r²SCAN + one-dimensional multiphonon theory with HSE06 coupling run on wurtzite ZnO (P63mc), F on O's site next to a vacancy of Zn, net spin 1 μB at charge 0 and 0 μB at charge -1 (remark: near or past the s-wave limit, so it only shows fast capture; such values missed their lab check badly, and real capture can be far faster) finished: direct multiphonon capture cross-section at 300 K (hole capture at charge -1) = 2.1e-13 cm²
HISS + one-dimensional multiphonon theory with HSE06 coupling run on bixbyite In2O3 (Ia-3, No. 206), Zn_In, In site surrounded by 6 O atoms averaging 2.19 Å away, m_tot(q = +1) = 2 μB, m_tot(q = 0) = 1 μB (remark: the same atoms are lower as another defect; the carrier changes its orbital on the way; the host also self-traps holes; from an extrapolated curve; such values missed their lab check badly, and real capture can be far faster) finished: direct multiphonon capture cross-section at 300 K (hole capture at charge 0) = 2.1e-15 cm²
DD-r²SCAN + one-dimensional multiphonon theory with HSE06 coupling run on sapphire (Al2O3), Al_i, total spin moment of 1 μB in the 0 charge state and 0 μB in the -1 charge state, with a metastable structure in the -1 charge state (remark: the carrier changes its orbital on the way; such values missed their lab check badly, and real capture can be far faster) finished: direct multiphonon capture cross-section at 300 K (electron capture at charge 0) = 3.2e-14 cm²
HSE06 + one-dimensional multiphonon theory run on monoclinic Ga2O3, Ti_Ga-V_O, mean bond lengths 2.00 Å to the 6 O neighbours of the Ga site and 1.87 Å to the 3 Ga neighbours of the O site, net magnetization 1 μB at charge +2 and 0 μB at charge +1, metastable configuration of charge +2 (remark: one charge is never the lowest (negative U); the pair isn't bound at some charges; from an extrapolated curve; other routes probably dominate; such values missed their lab check badly, and real capture can be far faster) finished: direct multiphonon capture cross-section at 300 K (electron capture at charge +2) = 1.8e-15 cm², direct multiphonon capture cross-section at 150 K (electron capture at charge +2) = 4.7e-16 cm², direct multiphonon capture cross-section at 450 K (electron capture at charge +2) = 5.7e-15 cm², direct multiphonon capture coefficient at 300 K (electron capture at charge +2) = 4.1e-08 cm³/s, activation energy of the capture cross-section near 300 K (electron capture at charge +2) = 0.07 eV
DD-r²SCAN + one-dimensional multiphonon theory with HSE06 coupling run on tetragonal GeO2, Ag_Ge, total spin moment of 0 μB in the +1 charge state and 1 μB in the 0 charge state, with a metastable structure in the +1 charge state (remark: other routes probably dominate; such values missed their lab check badly, and real capture can be far faster) finished: direct multiphonon capture cross-section at 300 K (hole capture at charge 0) = 2.1e-22 cm²
HSE06 + one-dimensional multiphonon theory run on monoclinic HfO2 (P21/c), Ti on Hf's site next to interstitial Li, net spin 1 μB at charge +2 and 0 μB at charge +1 (remark: the same atoms are lower as another defect; the host also self-traps holes; such values missed their lab check badly, and real capture can be far faster) finished: direct multiphonon capture cross-section at 300 K (hole capture at charge +1) = 1.9e-21 cm², direct multiphonon capture cross-section at 150 K (hole capture at charge +1) = 9.5e-24 cm², direct multiphonon capture cross-section at 450 K (hole capture at charge +1) = 2.2e-20 cm², direct multiphonon capture coefficient at 300 K (hole capture at charge +1) = 1.2e-14 cm³/s, activation energy of the capture cross-section near 300 K (hole capture at charge +1) = 0.17 eV
DD-r²SCAN + one-dimensional multiphonon theory with HSE06 coupling run on 4H-SiC, P_Si-V_C, on the hexagonal site of Si and the quasi-cubic site of C, magnetic moment 0 μB at charge +3 and 1 μB at charge +2, metastable configuration at charge +2 (remark: the pair isn't bound at some charges; the repulsion is overstated; such values missed their lab check badly, and real capture can be far faster) finished: direct multiphonon capture cross-section at 300 K (hole capture at charge +2) = 3e-19 cm²
DD-r²SCAN + one-dimensional multiphonon theory with HSE06 coupling run on beta-Si3N4 (P6_3/m, No. 176), Mg_Si-H_i, total spin moment of 1 μB in the 0 charge state and 0 μB in the -1 charge state, with a metastable structure in the 0 charge state (remark: from an extrapolated curve; near or past the s-wave limit, so it only shows fast capture; such values missed their lab check badly, and real capture can be far faster) finished: direct multiphonon capture cross-section at 300 K (hole capture at charge -1) = 1.8e-12 cm²
HISS + one-dimensional multiphonon theory with HSE06 coupling run on GaN, Li_Ga-S_N, total spin moment of 1 μB in the 0 charge state and 0 μB in the -1 charge state (remark: from an extrapolated curve; near or past the s-wave limit, so it only shows fast capture; such values missed their lab check badly, and real capture can be far faster) finished: direct multiphonon capture cross-section at 300 K (hole capture at charge -1) = 1.4e-13 cm²
HSE06 + one-dimensional multiphonon theory run on alpha-quartz SiO2, Ge_Si-H_i, total spin moment of 1 μB in the 0 charge state and 0 μB in the -1 charge state (remark: it has rearranged away from the named sites; one charge is never the lowest (negative U); such values missed their lab check badly, and real capture can be far faster) finished: direct multiphonon capture cross-section at 300 K (electron capture at charge 0) = 1.9e-18 cm², direct multiphonon capture cross-section at 150 K (electron capture at charge 0) = 1.2e-18 cm², direct multiphonon capture cross-section at 450 K (electron capture at charge 0) = 4e-18 cm², direct multiphonon capture coefficient at 300 K (electron capture at charge 0) = 3.2e-11 cm³/s, activation energy of the capture cross-section near 300 K (electron capture at charge 0) = 0.03 eV
HISS + one-dimensional multiphonon theory with HSE06 coupling run on hexagonal La2O3 (P-3m1), Sb on La's site, net spin 0 μB at charge +2 and 1 μB at charge +1, in a metastable form at charge +2 (remark: one charge is never the lowest (negative U); from an extrapolated curve; other routes probably dominate; such values missed their lab check badly, and real capture can be far faster) finished: direct multiphonon capture cross-section at 300 K (electron capture at charge +2) = 9.9e-19 cm²
HISS + one-dimensional multiphonon theory with HSE06 coupling run on InGaZnO4 (P2/m, No. 10), Ga_Zn-V_In, cation-ordered model, 6-fold O-coordinated In site, mean neighbour distance 2.19 Å, spin moment 2 μB at charge 0 and 1 μB at charge -1 (remark: one charge is never the lowest (negative U); the same atoms are lower as another defect; other routes probably dominate; such values missed their lab check badly, and real capture can be far faster) finished: direct multiphonon capture cross-section at 300 K (hole capture at charge -1) = 1.9e-15 cm²